First-principles data

HSE06 on r2SCAN geometries predicts that an O atom (bonded to 3 In; to 4 In without the defect; 3.60 Å from the defect) at an O vacancy (charge 0; the missing O was bonded to 3 In and 1 Zn; nearest metals In at 1.5 Å, In at 2.0 Å, Zn at 2.8 Å, In at 2.8 Å and In at 3.3 Å) in reduced-density amorphous InGaZnO4 (ρ = 5.24 g cm⁻³) (remark: such values missed their lab check; a learned potential made the glass; the sign means little, as η is near 1) has a C_Q(¹⁷O) of -3.04 MHz.